{"formula": "TaNb3O8", "sg": "Pmmm", "case": "+1.5% biaxial strain in the (001) plane", "xc": "DFT-PBEsol", "computed VBM–CBM gap [eV]": 0.0}
{"formula": "GaIn3SeTe3", "sg": "Immm, No. 71", "case": "+2.4% uniaxial strain along [100]", "xc": "r2SCAN+rVV10", "computed VBM–CBM gap [eV]": 0.0}
{"formula": "indium gallium oxide InGaO3", "sg": "I4/mcm, No. 140", "case": "at 7.5 GPa", "xc": "HSE06@PBE", "computed VBM–CBM gap [eV]": 2.0, "experimental value": "InGaO3 (β-Ga2O3 type, C2/m) at ambient pressure: band gap = 3.3 eV (approximate)"}
{"formula": "Pd-Ni-Sn compound PdNiSn2", "sg": "Pmc2_1, No. 26", "case": "+1.5% uniaxial strain along [010]", "xc": "DFT-PBE", "computed VBM–CBM gap [eV]": 0.0}
{"formula": "magnesium zinc rhodium oxide MgZnRh4O8", "sg": "F-43m, No. 216", "xc": "HSE06@PBE", "computed VBM–CBM gap [eV]": 2.5}
{"formula": "Ag2TaNbO6", "sg": "R-3", "xc": "DFT-PBEsol", "computed VBM–CBM gap [eV]": 1.4}
{"formula": "galena (PbS)", "case": "+2.4% uniaxial strain along [001]", "xc": "GW (G0W0 from PBEsol)", "computed VBM–CBM gap [eV]": 0.8, "experimental value": "unstrained PbS (galena, Fm-3m): band gap = 0.4 eV"}
{"formula": "strontium aluminum hafnium oxide SrAl2HfO6", "sg": "R32, No. 155", "case": "at 8 GPa", "xc": "DFT-PBEsol", "computed VBM–CBM gap [eV]": 4.0}